First-principles data

crystal & system & functional & closest N-Cu separation at the solute atom [angstrom] & N solute charge from Bader analysis [e] & atomic volume of the N solute (Voronoi) [Å³] \\
\hline
fcc Cu Σ3(112)[1-10] symmetrical tilt grain boundary with N solute & solute at its minimum-energy site, area per solute 0.63 nm² & r2SCAN meta-GGA & 1.95 & -1.22 & 7.8 \\